* β-Si₃N₄(0001), bare and reconstructed, one impact of a neutral 50 eV Ar atom, incident at 75° from the normal, on a line that passes 0.98 Å from N at the top and 1.38 Å from Si 0.6 Å below the top, slab at 0 K, depths below the host's highest atom, negative above it: r²SCAN molecular dynamics (remark: one trajectory, not a mean) E_kin of the slab at 0.8 fs 0.00 eV, E_kin of the slab at 5 fs 0.00 eV, E_kin of the slab at 9.2 fs 0.00 eV, E_kin of the slab at 13.4 fs 0.00 eV, E_kin of the slab at 17.6 fs 0.00 eV, E_kin of the slab at 21.8 fs 0.00 eV
* initially bare TiN(100), after 11.2 exchanges per nm² of N for 2 O, one impact of a neutral 25 eV Ar atom, incident along the normal, aimed at a point 0.1 Å from the highest Ti atom, on a line that passes 0.10 Å from Ti at the top and 1.69 Å from O 0.4 Å above the top, slab at 0 K, depths below the host's highest atom, negative above it: r²SCAN molecular dynamics (remark: one trajectory, not a mean) E_kin of the slab at 1.2 fs 0.00 eV, E_kin of the slab at 7.1 fs 0.00 eV, E_kin of the slab at 13 fs 0.00 eV, E_kin of the slab at 18.9 fs 0.01 eV, E_kin of the slab at 26.2 fs 0.96 eV, E_kin of the slab at 28.8 fs 4.02 eV